First-principles data

alpha-quartz SiO2 (P3221), Al on Si's site next to C on Si's site, charge 0, C1 symmetry
functional: HSE06 at r²SCAN's lattice
bond length C-O (the shortest at the defect): 1.236 Å